Simulation summary

r²SCAN + Landauer transport run on bcc W Σ3 (111)[11̄0] symmetric tilt GB with Si at the boundary, interstitial, 5.75 solute atoms per nm² (remark: this method missed its lab check on pure metals' clean boundaries; the solute changed the boundary's structure; may not be converged) finished: increase in resistance-area product over the clean boundary = 0.6 fΩ m², RA = 2.07 fΩ m², R̄ = 63.6 %, Landauer G/A = 0.3071 ×10¹⁵ S/m²